K2TiBr4I2 in C2/m, substitutional Sc impurity at the Ti site, 1 out of 4 by DFT-r2SCAN -> a 13.35 angstrom, cell length b 7.515 angstrom, lattice parameter c 7.707 angstrom, average bond length at the dopant site (6 nearest neighbors) 2.728 angstrom, ΔV_atom/V_atom 0.126 %
AgIn3As2Te2 in P-4m2 by DFT-r2SCAN -> a 4.437 angstrom, lattice parameter c 12.70 angstrom
Pd5CdP in P4/mmm, substitutional As impurity at the P site, 1 out of 4 by DFT-r2SCAN -> a 3.954 angstrom, lattice parameter c 7.004 angstrom, average bond length at the dopant site (8 nearest neighbors) 2.475 angstrom, ΔV_atom/V_atom 1.092 %
Cu2Sn in P4/nmm, substitutional As impurity at the Sn site, 1 out of 8 by DFT-r2SCAN -> a 3.893 angstrom, lattice parameter c 6.144 angstrom, average bond length at the dopant site (9 nearest neighbors) 2.644 angstrom, ΔV_atom/V_atom -1.092 %
HfCr3 in C2/m by DFT-r2SCAN -> a 8.645 angstrom, cell length b 4.991 angstrom, lattice parameter c 8.337 angstrom
In2Al3BAs6 in Cm by DFT-r2SCAN -> a 13.37 angstrom, cell length b 3.999 angstrom, lattice parameter c 11.43 angstrom
TiTa2VC3 in R3m, substitutional N impurity at the C site (next to 3 Ta and 3 V), 1 out of 12 by DFT-r2SCAN -> a 3.064 angstrom, lattice parameter c 29.72 angstrom, average bond length at the dopant site (6 nearest neighbors) 2.112 angstrom, ΔV_atom/V_atom -0.321 %
MoFeRh14 in P4/mmm by DFT-r2SCAN (remark: doubtful) -> a 5.387 angstrom, lattice parameter c 7.586 angstrom